First-principles data

Calculations on Al (100) [Fm3̄m] on a CaI₂ (0001) [P3̄m1] substrate, lattice match 2 with r2SCAN+rVV10 (remark: this method failed a lab check: work of separation) yield a work of separation per unit area of 0.204 J/m2.
Calculations on Fd-3m NdMg2(100) on P63mc AlN(10-10), fit 3 with r2SCAN+rVV10 yield a shortest nearest-neighbour distance across the interface of 2.12 Å and an interface dipole (ID) of -0.932 eV.
With r2SCAN+rVV10 with HSE06 band edges, we obtain for the In (110) [I4/mmm]/YSF (0001) [P6₃/mmc] contact (remark: this method failed a lab check: a barrier's change between two metals on one substrate) an n-type SBH of 0.622 eV and a p-type SBH of 2.91 eV.
With r2SCAN+rVV10 with HSE06 band edges, we obtain for a film of ScNbO₄ (010) [P2/c] on InGaZnO₄ (112̄0) [R3m] a hole barrier from ScNbO₄ into InGaZnO₄ of -0.374 eV and an electron barrier from InGaZnO₄ into ScNbO₄ of 1.78 eV.